PBEsol on HSE06 geometries gives Ge on La's site next to a vacancy of La in hexagonal La2O3 (P-3m1) (charge -1, spin 1/2, about C1 symmetry, nucleus: La with 7 O at 2.33 to 2.73 Å, 2.59 Å from the atom with the most spin) (remark: this charge is never the stable one; the isotropic part lacks core polarization) a ¹³⁹La isotropic hyperfine coupling constant of -15.7 MHz and an anisotropic ¹³⁹La hyperfine coupling constant b (A∥ = a + 2b) of 23.8 MHz.